DFT results

compound & symmetry & system & method & remark & result \\
\hline
InBr & #63 & 2D form, 1L & vdW-DF2 & - & valence band maximum below the vacuum level 5.38 eV \\
InIrLi2 & #216 & - & PBEsol & - & mean density of states in a window of roughly ±0.4 eV centred on E_F 0.320 states/eV per atom \\
In6Au6Zr3Hf & #121 & - & r2SCAN & - & formation enthalpy -0.39 eV atom⁻¹ \\
dhcp Pd & P63/mmc & neutral Pd vacancy (site 1 of 2), 36-atom cell, from the pure elements & PET-OMAD-S (machine-learned potential) & - & energy of formation 1.40 eV \\
FeSi2 & Fm-3m & (111) surface, 12.4 Å film & PBE & - & mean density of states in a window of roughly ±0.2 eV centred on E_F 0.811 states/eV per atom; largest single-site spin moment (m_max) 0.002 μB \\
Sn3S2 & P21/m & sheet, 1 layer & vdW-DF-cx & doubtful: the k-mesh, or the interpolation on it, may be too coarse & mean density of states in a window of roughly ±0.2 eV centred on E_F 0.227 states/eV per atom \\
In3PAsSb(100) slab & #44 & 6.6 Å thick & vdW-DF-cx & - & calculated bandgap energy 0.26 eV \\
Ta2Si & I4/mcm & (101) surface, 7.7 Å film & LDA & - & work function 4.32 eV \\
ZrHf3S4Se4 & #156 & - & PBE+D3(BJ) & - & mean atomic volume 23.0 Å³/atom \\
GeTiO4 & #65 & - & PBE & - & mean atomic volume 10.3 Å³/atom \\
half-Heusler CoMnTe & - & - & PBEsol & - & mean density of states in a window of roughly ±0.4 eV centred on E_F 0.422 states/eV per atom; spin polarization P close to the Fermi level 95.28 %; largest single-site spin moment (m_max) 3.433 μB \\
V2Mg2LiNaO8 & #38 & - & PBE & - & highest phonon frequency at q = 0 for the cell used in the calculation 921.8 cm^-1; LiMgVO4–NaMgVO4 mixing energy (Cmcm endmembers as reference) 15.68 meV/atom \\
Zn2PBr & #156 & 2D form, 2-layer stack & LDA & - & work function 4.41 eV \\
Ge3N4 & #220 & neutral interstitial F atom, pure-element reservoirs, 28-atom supercell & LAK & doubtful: it includes the strain energy of another functional's geometry & energy of formation 1.41 eV \\
SnSTe & P3m1 & sheet, 4 layers & PBEsol+D3 & - & work function 4.96 eV \\
beta-Lu2Si2O7(110) slab & - & 5.3 Å thick & revPBE & - & electron affinity (EA) 2.31 eV \\